DFT results

AlGa3Zr3 (C2/m, #12), (001)-oriented surface, 12.6 Å thick layer
functional: r²SCAN
surface energy: 1.93 J/m2

Ge3HfO8 (P2, #3)
functional: HSE
theoretical Eg: 4.60 eV

AgCuY (I4mm, #107), (110)-oriented surface, 12.5 Å thick layer
functional: LDA
remark: doubtful: it includes the strain energy of another functional's geometry
surface energy: 1.20 J/m2

CoSiSr (P4/nmm, #129), neutral Co vacancy (V_Co), relative to the pure elements, supercell of 24 atoms
functional: GGA-PBEsol
formation energy E_f: 1.54 eV

TiRh2Ge (I4/mmm)
functional: HSE
theoretical Eg: 0.00 eV

CrSi (P4/nmm), neutral Cr-on-Si antisite, 32-atom cell
functional: r²SCAN
average outward movement of the atoms coordinating the defect site: 0.025 angstrom
maximum atomic displacement in the host lattice: 0.081 angstrom

CCuNb2S2 (P3m1, #156), (11-20)-oriented surface, 5.0 Å thick layer
functional: GGA-PBEsol
surface energy: 1.44 J/m2

B2GeNb4Sn (P-6m2, #187), (11-20)-oriented surface, 4.9 Å thick layer
functional: r²SCAN+SOC
remark: doubtful
density of states N(E) averaged over approximately EF ± 0.2 eV: 0.519 states/eV per atom